Simulation summary

compound, space group, system, functional, theoretical band-gap energy [eV]
Co5AlCu, I4mm, "+1.6% biaxial strain in the (001) plane, other dimensions held", r2SCAN, 0.00
Sn3HfSSe7, Cm, +0.5% [010] uniaxial strain, r2SCAN, 0.20
Co4RhNiAl6, Imm2, -1% uniaxial strain along [001], r2SCAN, 0.00
Pb2Zn3STe4, R3m, in the unit cell of Cd2Zn3STe4, optPBE-vdW, 0.42
β-CoGa, -, +3.6% [001] uniaxial strain, HISS, 0.00
GaAl5P5As, P3m1, under biaxial strain of -2.4% in the (0001) plane, HSE06, 1.63
BaSbAsO6, P312, -, evGW0@r2SCAN, 5.91
CaZnSi, P6_3/mmc, -, PBEsol, 0.00